We ran PBEsol on W3MoO12 (space group I4mm) (+1% biaxial strain in the (001) plane, other dimensions held) (remark: doubtful) and found that its energy relative to the unstrained cell is 4.152 meV/atom.
We ran PBEsol on macedonite (O₃PbTi) (+2.4% uniaxial strain along [110], other dimensions held) and found that its energy relative to the unstrained cell is 5.544 meV/atom and its uniaxial stress, positive in tension is 6.178 GPa.
We ran MACE-MPA-0 (machine-learned potential) on Li₂Ni₃O₈Sb (space group R3̄m) (+3% biaxial strain in the (0001) plane) and found that its energy relative to the unstrained cell is 12.26 meV/atom and its mean in-plane stress, positive in tension is 6.048 GPa.
When GeO₆Si₂ (space group C222) (+1% uniaxial strain along [001]) is calculated with PBEsol, the energy relative to the unstrained cell is 0.342 meV/atom and the uniaxial stress, positive in tension is 0.783 GPa.
We ran PET-OMat-S (machine-learned potential) on AlB₄InMn₄ (space group Cmmm) (+1.5% shear strain between [001] and [100]) and found that its energy relative to the unstrained cell is 0.922 meV/atom and its shear stress is 2.023 GPa.
When In₂O₆W (space group P4₂/mnm) (+1% biaxial strain in the (001) plane) is calculated with PBE, the energy relative to the unstrained cell is 2.187 meV/atom and the mean in-plane stress, positive in tension is 2.709 GPa.
When MgSe₂Sr (space group R3̄m) (+0.75% biaxial strain in the (0001) plane) is calculated with PBEsol, the energy relative to the unstrained cell is 0.791 meV/atom and the mean in-plane stress, positive in tension is 0.718 GPa.
We ran PBEsol on cementite-type CCo₃ (-3.6% uniaxial strain along [100]) (remark: doubtful) and found that its energy relative to the unstrained cell is 12.52 meV/atom.
When BiNa₂O₆Ta (space group P4/mmm) (+2% uniaxial strain along [100]) is calculated with PBEsol, the energy relative to the unstrained cell is 5.480 meV/atom and the uniaxial stress, positive in tension is 6.042 GPa.
When HfN₃NbZr (space group P3̄m1) (+3% biaxial strain in the (0001) plane, other dimensions held) is calculated with PET-OMat-S (machine-learned potential), the energy relative to the unstrained cell is 35.35 meV/atom and the mean in-plane stress, positive in tension is 15.29 GPa.
We ran PBEsol on SiGe7 (space group P-43m) (-1.6% biaxial strain in the (111) plane) and found that its energy relative to the unstrained cell is 6.603 meV/atom and its mean in-plane stress, positive in tension is -2.967 GPa.
When AlAsIn₂Sb₂ (space group P3m1) (+3% biaxial strain in the (0001) plane) is calculated with r²SCAN+rVV10, the energy relative to the unstrained cell is 17.75 meV/atom and the mean in-plane stress, positive in tension is 2.979 GPa.